{"formula": "matlockite-type SrFCl", "xc": "GW (G₀W₀@PBE)", "theoretical band gap [eV]": 8.74}
{"formula": "GeSiO4", "sg": "F-43m", "xc": "HSE06@PBE", "theoretical band gap [eV]": 6.23}
{"formula": "ordered CdS0.25Se0.25Te0.5", "sg": "Pm", "case": "4 GPa", "xc": "HSE", "theoretical band gap [eV]": 1.11}
{"formula": "ordered Sn0.25Ge0.75Se", "sg": "Pm", "xc": "mBJ", "remark": "doubtful: so small a gap may close between the k-points", "theoretical band gap [eV]": 0.05}